Within PBEsol on r²SCAN geometries, a recoiling O atom in Si₂N₂O (sinoite phase, lattice parameters c < b < a, knock-on atom bound to 2 Si, supercell of 200 atoms at 0 K, launched with 13.1 eV roughly 3° from [01̄0] and 100° from head-on toward a bonded neighbour, single run) (remark: not checked against measurements) is found to have a total formation energy of the relaxed residual defects of 6.73 eV.

A recoiling O atom in SiO2 (α-quartz structure, bonded to 2 Si, 180-atom cell at 0 K, kicked along [1 -0.75 -0.25 0.2], 66° from pointing at a bonded neighbour, on a line that passes 1.4 Å from the O atom 3.0 Å ahead, one trajectory after a recoil of 17.2 eV) was studied in RPBE on r²SCAN geometries (remark: not checked against measurements), where its total formation energy of the relaxed residual defects equals 7.37 eV.

A recoiling C atom in SiC (space group F4̄3m, no. 216) (20.6 eV PKA bonded to 4 Si, 184-atom supercell, 0 K, recoil along [0.17 -1 0.01], 48° from the direction to a bonded neighbor, impact parameter 0.7 Å relative to the C atom 4.3 Å ahead, single trajectory) was studied in DFT (r2SCAN) (remark: not checked against measurements), where its total formation energy of the relaxed residual defects equals 11.51 eV.

Within r²SCAN molecular dynamics, a recoiling Ge atom in ordered Si₀.₅Ge₀.₅ (space group F4̄3m, no. 216) (PKA bonded to 4 Si, 144-atom supercell, 0 K, recoil along [-0.08 -1 -0.75], 33° from the direction to a bonded neighbor, impact parameter 0.6 Å relative to the Ge atom 3.9 Å ahead) (remark: not checked against measurements) is found to have a stored energy of the relaxed damage for a recoil energy of 17.2 eV of 3.00 eV.

Within HSE06 on r²SCAN geometries, a recoiling Si atom in Si₃N₄ (β-Si₃N₄ crystal structure, CN = 4 (N), 182-atom box at 0 K, [-0.11 -0.13 0.24 1] recoil, 23° from a direct hit on a bonded neighbour, N atom 1.6 Å downrange at a lateral offset of 0.7 Å, single run with E_PKA = 56.3 eV) (remark: not checked against measurements) is found to have a total formation energy of the relaxed residual defects of 10.37 eV.

A recoiling O atom in magnesium oxide MgO (space group Fm3̄m, no. 225) (primary knock-on atom with 6 bonds to Mg, given 35.7 eV of kinetic energy along [-0.38 0.53 1], 33° from head-on with a bonded neighbor, aimed 1.1 Å wide of the Mg atom 1.8 Å ahead, one 184-atom simulation at 0 K) was studied in RPBE on r²SCAN geometries (remark: not checked against measurements), where its total formation energy of the relaxed residual defects equals 9.80 eV.

A recoiling Al atom in aluminum nitride AlN (space group P6₃mc, no. 186) (wurtzite structure, bonded to 4 N, 192-atom cell at 0 K, kicked along [0.78 0.11 -0.89 -1], 52° from pointing at a bonded neighbour, on a line that passes 1.0 Å from the Al atom 4.2 Å ahead, one trajectory after a recoil of 42.8 eV) was studied in PBEsol on r²SCAN geometries (remark: not checked against measurements), where its total formation energy of the relaxed residual defects equals 10.88 eV.

Within RPBE on r²SCAN geometries, a recoiling O atom in aluminum oxide Al₂O₃ (corundum structure, PKA coordinated by 4 Al, 190-atom supercell at 0 K, recoil direction [1 -0.64 -0.36 -0.5], 54° from the direction to a bonded neighbor, impact parameter 0.7 Å with the O atom 2.6 Å ahead, single trajectory, PKA energy 32.6 eV) (remark: not checked against measurements) is found to have a total formation energy of the relaxed residual defects of 10.89 eV.

Within DFT (r2SCAN), a recoiling As atom in gallium arsenide GaAs (space group F4̄3m, no. 216) (primary knock-on atom with 4 bonds to Ga, given 22.6 eV of kinetic energy along [-0.2 -1 -0.57], 29° from head-on with a bonded neighbor, aimed 1.2 Å wide of the Ga atom 2.1 Å ahead, one 144-atom simulation at 0 K) (remark: not checked against measurements) is found to have a total formation energy of the relaxed residual defects of 2.65 eV.

A recoiling O atom in hafnium oxide HfO₂ (monoclinic baddeleyite structure, axes a < b < c, β = 99°, bonded to 4 Hf, 192-atom cell at 0 K, kicked about 3° off the line of one of its bonds, towards that neighbour, 3° from pointing at a bonded neighbour, 53° from the c axis, on a line that passes 0.1 Å from the Hf atom 2.1 Å ahead, one trajectory after a recoil of 35.7 eV) was studied in RPBE on r²SCAN geometries (remark: not checked against measurements), where its total formation energy of the relaxed residual defects equals 4.78 eV.